{"formula": "Mn2SSe2", "sg": "R-3m", "case": "sheet, 2 layers", "xc": "LDA", "cleavage energy [J/m2]": 0.39}
{"formula": "CdGeSe₄Tl₂", "sg": "I-42m", "xc": "r2SCAN", "computed band gap [eV]": 1.04, "measured": "band gap = 1.71 eV (tetragonal)"}
{"formula": "GeO₄Ti", "case": "(100)-oriented film, around 9 Å in thickness, indices relative to the ordered structure's axes", "xc": "HSE06", "electron affinity [eV]": 3.91}
{"formula": "Al₂B₂P₃Sb (11-20) surface", "sg": "R3m", "case": "film thickness 7.3 Å", "xc": "PET-OMat-S (machine-learned potential)", "surface energy [J/m2]": 0.76}